Computed values

With LDA+SOC, we obtain for LaBC (I4mm) a mean density of states in a window of roughly ±0.2 eV centred on EF of 0.579 states/eV per atom and an average band velocity magnitude at EF of 3.158 10⁵ m/s.
With revPBE, we obtain for NiAs-type PtSn (P63/mmc) a mean density of states in a window of roughly ±0.2 eV centred on EF of 0.362 states/eV per atom and an average band velocity magnitude at EF of 10.01 10⁵ m/s.
Calculations on TiAl (P4/nmm) with PBEsol yield a mean density of states in a window of roughly ±0.2 eV centred on EF of 0.920 states/eV per atom and an average band velocity magnitude at EF of 2.673 10⁵ m/s.
Calculations on orthorhombic NiRhCuAl intermetallic (Pmm2) with PBEsol yield a mean density of states in a window of roughly ±0.2 eV centred on EF of 0.853 states/eV per atom, an average band velocity magnitude at EF of 2.738 10⁵ m/s, a Voigt–Reuss–Hill shear modulus of 67.97 GPa, a polycrystalline Young's modulus (Hill) of 182.7 GPa, a ν_VRH of 0.344 and a longitudinal wave speed cL in a polycrystal of 5.777 km s⁻¹.
With LDA, we obtain for a free-standing 2D crystal of trigonal HfSTe (P3m1) (1-layer) a mean density of states in a window of roughly ±0.2 eV centred on EF of 0.246 states/eV per atom.
With r2SCAN, we obtain for a (0001) slab of trigonal Ag₂In₃ intermetallic (P3̄m1) (slab thickness = 11.7 Å) (remark: doubtful) a mean density of states in a window of roughly ±0.2 eV centred on EF of 0.485 states/eV per atom.
Calculations on a (0001) slab of hexagonal close-packed Pb (slab thickness = 5.8 Å) with PBEsol yield a mean density of states in a window of roughly ±0.2 eV centred on EF of 0.503 states/eV per atom.
Calculations on hexagonal nickel molybdenum phosphide (NiMoP₂) (P6₃/mmc) with r2SCAN yield a mean density of states in a window of roughly ±0.2 eV centred on EF of 0.284 states/eV per atom.
With PBE, we obtain for the (10-10) surface of FePd (R-3m) (3.9 Å film) a mean density of states in a window of roughly ±0.2 eV centred on EF of 0.889 states/eV per atom, a DOS spin polarization near EF of -63.70 % and a largest atomic spin magnetic moment of 3.203 μB.
Calculations on monoclinic ordered TiGe₀.₅Si₁.₅ (C2) with PBEsol yield a mean density of states in a window of roughly ±0.2 eV centred on EF of 0.367 states/eV per atom.
Calculations on a thin (100)-oriented layer of TiGeSb (t ≈ 7 Å, outermost Sb atoms replaced with Lu) with PBEsol yield a mean density of states in a window of roughly ±0.2 eV centred on EF of 0.842 states/eV per atom, a DOS spin polarization near EF of 14.17 % and a largest atomic spin magnetic moment of 0.329 μB.
With PBE, we obtain for the (11-20) surface of ScTaC2 (R-3m) (4.8 Å film) a mean density of states in a window of roughly ±0.2 eV centred on EF of 0.474 states/eV per atom.
With r2SCAN+rVV10, we obtain for the (001) surface of Cu (Fm-3m) (10.7 Å film) a mean density of states in a window of roughly ±0.2 eV centred on EF of 0.277 states/eV per atom.
Calculations on a (101̄1) slab of rhombohedral Ni₃S₂ (slab thickness = 4.1 Å) with PBE yield a mean density of states in a window of roughly ±0.2 eV centred on EF of 0.787 states/eV per atom.
With PBE, we obtain for orthorhombic lanthanum nickel zinc silicide (LaNiZnSi) (Cmmm) a mean density of states in a window of roughly ±0.2 eV centred on EF of 0.778 states/eV per atom, a Voigt–Reuss–Hill shear modulus of 38.19 GPa and a polycrystalline Young's modulus (Hill) of 100.4 GPa.
With LDA (VWN), we obtain for a (1 1 0) slab of B2 MnPd (Pm3̄m) (slab thickness = 4.3 Å) (remark: not the ground state) a mean density of states in a window of roughly ±0.2 eV centred on EF of 0.518 states/eV per atom, a DOS spin polarization near EF of -41.29 % and a largest atomic spin magnetic moment of 3.968 μB.
Calculations on a (111) film of Rh (about 11 Å thick) with LDA yield a mean density of states in a window of roughly ±0.2 eV centred on EF of 1.537 states/eV per atom.
With vdW-DF-C09, we obtain for a (112̄0) slab of rhombohedral ZnSiAsBi (R3m) (slab thickness = 6.2 Å) a mean density of states in a window of roughly ±0.2 eV centred on EF of 0.473 states/eV per atom.
With vdW-DF-cx, we obtain for a (0 1 0) slab of orthorhombic TaW₂Mo₃ intermetallic (Cmm2) (slab thickness = 6.7 Å) a mean density of states in a window of roughly ±0.2 eV centred on EF of 0.860 states/eV per atom.
With rVV10, we obtain for a (1 1 0) slab of orthorhombic lithium iron zinc arsenide (LiFe₂ZnAs₂) (Pmma) (slab thickness = 3.8 Å) (remark: doubtful) a mean density of states in a window of roughly ±0.2 eV centred on EF of 1.057 states/eV per atom.
With LDA, we obtain for a free-standing 2D crystal of tetragonal cobalt palladium iodide (CoPd₅I₂) (I4/mmm) (1-layer) a mean density of states in a window of roughly ±0.2 eV centred on EF of 1.482 states/eV per atom, a DOS spin polarization near EF of -62.26 % and a largest atomic spin magnetic moment of 2.290 μB.
Calculations on rhombohedral iron palladium silicide (FePdSi₄) (R3̄m) with r2SCAN+rVV10 yield a mean density of states in a window of roughly ±0.2 eV centred on EF of 0.373 states/eV per atom.
Calculations on a (1 0 0) slab of orthorhombic ordered NiGe₀.₅Si₀.₅ (Pmn2₁) (slab thickness = 10.2 Å) with PBEsol yield a mean density of states in a window of roughly ±0.2 eV centred on EF of 0.393 states/eV per atom.
With PBEsol, we obtain for PtCoOSe (R3m) (remark: doubtful) a mean density of states in a window of roughly ±0.2 eV centred on EF of 0.415 states/eV per atom.